Calculated properties

BH2(ads) on (CH3)3CN-precovered Mo(110) with a (CH3)3CN areal density of 2.9 × 10^14 cm⁻², slab cell with a surface area of 1.75 nm²; RPBE//rev-vdW-DF2 (remark: the same calculation in rev-vdW-DF2 missed its lab check on clean surfaces; the clean surface's cell may differ in width); change in adsorption energy from the clean surface (positive if weaker) 0.33 eV
CH3CH(CH3)OH on EtCp-precovered Ru(0001) (1.9 EtCp/nm²), slab cell with a surface area of 1.59 nm²; optB88-vdW//rev-vdW-DF2 (remark: the same calculation in rev-vdW-DF2 missed its lab check on clean surfaces; the clean surface's cell may differ in width); change in adsorption energy from the clean surface (positive if weaker) 0.04 eV